DFT results

one-shot HSE06 on r²SCAN+rVV10 orbitals and geometries run on freestanding (010)-oriented ZrO₂ thin film 2 cation layers thick, cut from the ferroelectric orthorhombic Pca2_1 phase, P ∥ c, 2 × (O → 2 F) per face, 27 Å² cell (remark: not checked against measurements; the bare film is only metastable; it may have no barrier to the lower form; only metastable) finished: ionization energy shift with respect to the bare film (referenced to the bulk band edge, average of both faces) = 2.72 eV